Computed values

compound & case & functional & remark & ¹⁷O quadrupolar coupling constant C_Q [MHz] & electric-field-gradient (EFG) asymmetry η \\
\hline
amorphous InGaZnO$_{4}$ & O atom (neighbours Ga at 1.80 Å (which has 4 O), Ga at 1.92 Å (5 O), In at 2.05 Å (6 O); 3.41 Å from the defect) at an O vacancy (charge +2; the missing O was bonded to 2 Ga and 1 Zn; nearest metals Ga at 2.3 Å, Zn at 2.6 Å, Ga at 3.0 Å, Ga at 3.4 Å and Zn at 3.4 Å) & r2SCAN & such values missed their lab check; a learned potential made the glass & 4.56 & 0.23 \\